Q: What does HSE06 give for Si on Ga's site with added H near the interface of pseudomorphic Al0.25Ga0.75N on GaN(0001) (distance from interface 1 3.6 Å, within GaN, (0001) Ga-face in contact with Al0.25Ga0.75N) (remark: one site in one model; the passivant doesn't stay bonded at the defect)?
A: The total spin magnetic moment (q = +2) is 0.00 Bohr magnetons.

Task: estimate the harmonic transition-state theory on RPBE//rev-vdW-DF2 result for the reaction ZrCp2Cl2* + Si* → ZrCp2Cl* + SiCl* on Si-terminated ZrSi2(021) (axes c < a < b) (remark: the barrier may be far too high, as the path may not begin at the reactant's lowest pose).
Answer: log10 of the forward rate coefficient in s⁻¹ per surface site at 200 °C, for unit coverages of the reactants 7.0, log10 of the forward rate coefficient in s⁻¹ per surface site at 300 °C, for unit coverages of the reactants 8.0, log10 of the forward rate coefficient in s⁻¹ per surface site at 400 °C, for unit coverages of the reactants 8.6 and log10 of the site-normalized backward rate constant in s⁻¹ at unit coverages, 300 °C 4.5